Simulation summary

crystal; symmetry; system; theory; result
Ta5NbN6; P-62m, No. 189; C replacing N (next to 1 Nb and 4 Ta), 16.7% C substitution; LDA; density of states within about 0.4 eV of the Fermi level 0.118 states/eV per atom
GeSi2C2Sn; P3m1, No. 156; Ga replacing Si (next to 4 Ge), 25% Ga substitution; PBE; density of states within about 0.4 eV of the Fermi level 0.156 states/eV per atom
Pt2AgZn; Pmmm; neutral Zn vacancy, under +1% of biaxial strain in the (100) plane ({100} on the underlying tetragonal axes), 32-atom cell; r2SCAN; density of states within about 0.4 eV of the Fermi level 0.402 states/eV per atom
Heusler Co2MnSi; Fm-3m; Hg substituting for Si, 1 in 8; r2SCAN; "density of states within about 0.4 eV of the Fermi level 0.353 states/eV per atom; net spin moment of the cell 38.17 μB; largest spin moment on one atom 3.130 μB"
Sn2PbSi5; Cm, No. 8; Bi replacing Pb, site fraction 1/4; r2SCAN; density of states within about 0.4 eV of the Fermi level 0.140 states/eV per atom
ZrTiAl2Sb2; F222; As substituting for Sb, 25% As; r2SCAN; density of states within about 0.4 eV of the Fermi level 0.420 states/eV per atom
BaSn3; P6_3/mmc, No. 194; neutral Ba monovacancy, calculated in a cell of 24 atoms; PBEsol; density of states within about 0.4 eV of the Fermi level 0.492 states/eV per atom
PdHg2Al; Pm, No. 6; -; r2SCAN; density of states within about 0.4 eV of the Fermi level 0.324 states/eV per atom